Computed values

When In3GaO6 (space group R-3) is calculated with r²SCAN, the frequency of the strongest Raman-active phonon is 317 cm^-1, the % of total integrated Raman intensity in the dominant peak is 18, the Raman scattering efficiency of the most intense mode is 25 ×10⁻⁹ per cm per sr, the Raman efficiency summed over all modes is 140 ×10⁻⁹ per cm per sr and the average high-frequency dielectric constant ε_∞ is 4.23.

When Ba3Sr4O7 (space group Immm) is calculated with r²SCAN, the frequency of the strongest Raman-active phonon is 240 cm^-1, the % of total integrated Raman intensity in the dominant peak is 32, the Raman scattering efficiency of the most intense mode is 9.1 ×10⁻⁹ per cm per sr, the Raman efficiency summed over all modes is 28 ×10⁻⁹ per cm per sr and the average high-frequency dielectric constant ε_∞ is 3.70.

We ran r²SCAN on WMoO6 (space group Amm2) and found that its frequency of the strongest Raman-active phonon is 860 cm^-1, its % of total integrated Raman intensity in the dominant peak is 34, its Raman scattering efficiency of the most intense mode is 1700 ×10⁻⁹ per cm per sr, its Raman efficiency summed over all modes is 5000 ×10⁻⁹ per cm per sr and its average high-frequency dielectric constant ε_∞ is 5.11.

When antifluorite Li2S is calculated with r²SCAN, the frequency of the strongest Raman-active phonon is 384 cm^-1, the % of total integrated Raman intensity in the dominant peak is 100, the Raman scattering efficiency of the most intense mode is 32 ×10⁻⁹ per cm per sr, the Raman efficiency summed over all modes is 32 ×10⁻⁹ per cm per sr and the average high-frequency dielectric constant ε_∞ is 3.63.

We ran r²SCAN on CuInSiS4 (space group I-4) and found that its frequency of the strongest Raman-active phonon is 295 cm^-1, its % of total integrated Raman intensity in the dominant peak is 59, its Raman scattering efficiency of the most intense mode is 4700 ×10⁻⁹ per cm per sr, its Raman efficiency summed over all modes is 8000 ×10⁻⁹ per cm per sr and its average high-frequency dielectric constant ε_∞ is 6.22.

When Ba2MgP2 (space group Cmc21) is calculated with r2SCAN+rVV10 and r2SCAN, the frequency of the strongest Raman-active phonon is 89 cm^-1, the % of total integrated Raman intensity in the dominant peak is 35, the Raman scattering efficiency of the most intense mode is 1100 ×10⁻⁹ per cm per sr, the Raman efficiency summed over all modes is 3200 ×10⁻⁹ per cm per sr and the average high-frequency dielectric constant ε_∞ is 7.56.

When YAlSe3 (space group Ama2) is calculated with r2SCAN+rVV10 and r2SCAN, the frequency of the strongest Raman-active phonon is 74 cm^-1, the % of total integrated Raman intensity in the dominant peak is 38, the Raman scattering efficiency of the most intense mode is 980 ×10⁻⁹ per cm per sr, the Raman efficiency summed over all modes is 2600 ×10⁻⁹ per cm per sr and the average high-frequency dielectric constant ε_∞ is 5.23.

When Co3Ga (space group Fm-3m) is calculated with r²SCAN, the frequency of the strongest Raman-active phonon is 225 cm^-1.

We ran r²SCAN on Ag5ScF8 (space group C2) and found that its frequency of the strongest Raman-active phonon is 51 cm^-1, its % of total integrated Raman intensity in the dominant peak is 14, its Raman scattering efficiency of the most intense mode is 23 ×10⁻⁹ per cm per sr, its Raman efficiency summed over all modes is 160 ×10⁻⁹ per cm per sr and its average high-frequency dielectric constant ε_∞ is 3.18.

When TiFeRuSi (space group F-43m) is calculated with r²SCAN, the frequency of the strongest Raman-active phonon is 294 cm^-1, the % of total integrated Raman intensity in the dominant peak is 70, the Raman scattering efficiency of the most intense mode is 2000 ×10⁻⁹ per cm per sr, the Raman efficiency summed over all modes is 2800 ×10⁻⁹ per cm per sr and the average high-frequency dielectric constant ε_∞ is 26.05.

When YNbRh2Sb2 (space group Pmn2_1) is calculated with r²SCAN, the frequency of the strongest Raman-active phonon is 243 cm^-1, the % of total integrated Raman intensity in the dominant peak is 18, the Raman scattering efficiency of the most intense mode is 2500 ×10⁻⁹ per cm per sr, the Raman efficiency summed over all modes is 14000 ×10⁻⁹ per cm per sr and the average high-frequency dielectric constant ε_∞ is 16.75.

We ran r2SCAN+rVV10 and r2SCAN on Cu3TaTe3S (space group R3m) and found that its frequency of the strongest Raman-active phonon is 202 cm^-1, its % of total integrated Raman intensity in the dominant peak is 45, its Raman scattering efficiency of the most intense mode is 5600 ×10⁻⁹ per cm per sr, its Raman efficiency summed over all modes is 12000 ×10⁻⁹ per cm per sr and its average high-frequency dielectric constant ε_∞ is 8.18.

When Y2MgSnO6 (space group R3) is calculated with r²SCAN, the frequency of the strongest Raman-active phonon is 639 cm^-1, the % of total integrated Raman intensity in the dominant peak is 33, the Raman scattering efficiency of the most intense mode is 76 ×10⁻⁹ per cm per sr, the Raman efficiency summed over all modes is 230 ×10⁻⁹ per cm per sr and the average high-frequency dielectric constant ε_∞ is 3.80.

When scheelite SrWO4 is calculated with r²SCAN, the frequency of the strongest Raman-active phonon is 931 cm^-1, the % of total integrated Raman intensity in the dominant peak is 37, the Raman scattering efficiency of the most intense mode is 240 ×10⁻⁹ per cm per sr, the Raman efficiency summed over all modes is 650 ×10⁻⁹ per cm per sr and the average high-frequency dielectric constant ε_∞ is 3.34.

We ran r2SCAN+rVV10 and r2SCAN on SiTeS (space group P21/c) and found that its frequency of the strongest Raman-active phonon is 101 cm^-1, its % of total integrated Raman intensity in the dominant peak is 21, its Raman scattering efficiency of the most intense mode is 1500 ×10⁻⁹ per cm per sr, its Raman efficiency summed over all modes is 7100 ×10⁻⁹ per cm per sr and its average high-frequency dielectric constant ε_∞ is 5.71.

When Cs4SrSn3Se9 (space group R3) is calculated with r2SCAN+rVV10 and r2SCAN, the frequency of the strongest Raman-active phonon is 180 cm^-1, the % of total integrated Raman intensity in the dominant peak is 31, the Raman scattering efficiency of the most intense mode is 2300 ×10⁻⁹ per cm per sr, the Raman efficiency summed over all modes is 7500 ×10⁻⁹ per cm per sr and the average high-frequency dielectric constant ε_∞ is 4.91.

When Zr2O(PO4)2 (space group Cmce) is calculated with r²SCAN, the frequency of the strongest Raman-active phonon is 1112 cm^-1, the % of total integrated Raman intensity in the dominant peak is 23, the Raman scattering efficiency of the most intense mode is 100 ×10⁻⁹ per cm per sr, the Raman efficiency summed over all modes is 430 ×10⁻⁹ per cm per sr and the average high-frequency dielectric constant ε_∞ is 3.30.

We ran r²SCAN on La2MoO6 (space group I41/acd) and found that its frequency of the strongest Raman-active phonon is 870 cm^-1, its % of total integrated Raman intensity in the dominant peak is 39, its Raman scattering efficiency of the most intense mode is 690 ×10⁻⁹ per cm per sr, its Raman efficiency summed over all modes is 1800 ×10⁻⁹ per cm per sr and its average high-frequency dielectric constant ε_∞ is 4.21.

We ran r²SCAN on CaLaGaO4 (space group Pnma) and found that its frequency of the strongest Raman-active phonon is 660 cm^-1, its % of total integrated Raman intensity in the dominant peak is 12, its Raman scattering efficiency of the most intense mode is 34 ×10⁻⁹ per cm per sr, its Raman efficiency summed over all modes is 280 ×10⁻⁹ per cm per sr and its average high-frequency dielectric constant ε_∞ is 3.49.

We ran r²SCAN on fersmite (CaNb2O6) and found that its frequency of the strongest Raman-active phonon is 904 cm^-1, its % of total integrated Raman intensity in the dominant peak is 25, its Raman scattering efficiency of the most intense mode is 370 ×10⁻⁹ per cm per sr, its Raman efficiency summed over all modes is 1500 ×10⁻⁹ per cm per sr and its average high-frequency dielectric constant ε_∞ is 4.37.

We ran r²SCAN on Cu2MgSiSeS3 (space group Cm) and found that its frequency of the strongest Raman-active phonon is 274 cm^-1, its % of total integrated Raman intensity in the dominant peak is 18, its Raman scattering efficiency of the most intense mode is 780 ×10⁻⁹ per cm per sr, its Raman efficiency summed over all modes is 4200 ×10⁻⁹ per cm per sr and its average high-frequency dielectric constant ε_∞ is 6.32.

When CuAlS2 (space group P-4m2) is calculated with r²SCAN, the frequency of the strongest Raman-active phonon is 342 cm^-1, the % of total integrated Raman intensity in the dominant peak is 50, the Raman scattering efficiency of the most intense mode is 760 ×10⁻⁹ per cm per sr, the Raman efficiency summed over all modes is 1500 ×10⁻⁹ per cm per sr and the average high-frequency dielectric constant ε_∞ is 5.94.

We ran r²SCAN on BaSc2O(BO3)2 (space group R32) and found that its frequency of the strongest Raman-active phonon is 295 cm^-1, its % of total integrated Raman intensity in the dominant peak is 16, its Raman scattering efficiency of the most intense mode is 25 ×10⁻⁹ per cm per sr, its Raman efficiency summed over all modes is 160 ×10⁻⁹ per cm per sr and its average high-frequency dielectric constant ε_∞ is 2.64.

We ran r²SCAN on L-LiTa3O8 and found that its frequency of the strongest Raman-active phonon is 551 cm^-1, its % of total integrated Raman intensity in the dominant peak is 8, its Raman scattering efficiency of the most intense mode is 130 ×10⁻⁹ per cm per sr, its Raman efficiency summed over all modes is 1500 ×10⁻⁹ per cm per sr and its average high-frequency dielectric constant ε_∞ is 4.69.

When Cu2SiSe2S (space group Cmc21) is calculated with r²SCAN, the frequency of the strongest Raman-active phonon is 283 cm^-1, the % of total integrated Raman intensity in the dominant peak is 29, the Raman scattering efficiency of the most intense mode is 5900 ×10⁻⁹ per cm per sr, the Raman efficiency summed over all modes is 20000 ×10⁻⁹ per cm per sr and the average high-frequency dielectric constant ε_∞ is 9.00.

When wurtz-stannite Cu2CdSiS4 is calculated with r²SCAN, the frequency of the strongest Raman-active phonon is 385 cm^-1, the % of total integrated Raman intensity in the dominant peak is 28, the Raman scattering efficiency of the most intense mode is 1400 ×10⁻⁹ per cm per sr, the Raman efficiency summed over all modes is 5000 ×10⁻⁹ per cm per sr and the average high-frequency dielectric constant ε_∞ is 6.73.

We ran r²SCAN on monoclinic MgWO4 and found that its frequency of the strongest Raman-active phonon is 921 cm^-1, its % of total integrated Raman intensity in the dominant peak is 35, its Raman scattering efficiency of the most intense mode is 410 ×10⁻⁹ per cm per sr, its Raman efficiency summed over all modes is 1200 ×10⁻⁹ per cm per sr and its average high-frequency dielectric constant ε_∞ is 4.10.

When Cu3VTe2S2 (space group Cmm2) is calculated with r²SCAN, the frequency of the strongest Raman-active phonon is 253 cm^-1, the % of total integrated Raman intensity in the dominant peak is 30, the Raman scattering efficiency of the most intense mode is 6300 ×10⁻⁹ per cm per sr, the Raman efficiency summed over all modes is 21000 ×10⁻⁹ per cm per sr and the average high-frequency dielectric constant ε_∞ is 8.73.

We ran r2SCAN+rVV10 and r2SCAN on Zn3BeTe4 (space group P-43m) and found that its frequency of the strongest Raman-active phonon is 72 cm^-1, its % of total integrated Raman intensity in the dominant peak is 62, its Raman scattering efficiency of the most intense mode is 870 ×10⁻⁹ per cm per sr, its Raman efficiency summed over all modes is 1400 ×10⁻⁹ per cm per sr and its average high-frequency dielectric constant ε_∞ is 7.58.

We ran r²SCAN on Sr2TaN3 (space group Cmc2_1) and found that its frequency of the strongest Raman-active phonon is 403 cm^-1, its % of total integrated Raman intensity in the dominant peak is 30, its Raman scattering efficiency of the most intense mode is 230 ×10⁻⁹ per cm per sr, its Raman efficiency summed over all modes is 790 ×10⁻⁹ per cm per sr and its average high-frequency dielectric constant ε_∞ is 4.88.

When Sm3TaO7 (space group C2221) is calculated with r²SCAN, the frequency of the strongest Raman-active phonon is 771 cm^-1, the % of total integrated Raman intensity in the dominant peak is 17, the Raman scattering efficiency of the most intense mode is 100 ×10⁻⁹ per cm per sr, the Raman efficiency summed over all modes is 610 ×10⁻⁹ per cm per sr and the average high-frequency dielectric constant ε_∞ is 4.31.

We ran r²SCAN on RbSnIO6 (space group P6_322) and found that its frequency of the strongest Raman-active phonon is 685 cm^-1, its % of total integrated Raman intensity in the dominant peak is 53, its Raman scattering efficiency of the most intense mode is 170 ×10⁻⁹ per cm per sr, its Raman efficiency summed over all modes is 320 ×10⁻⁹ per cm per sr and its average high-frequency dielectric constant ε_∞ is 2.83.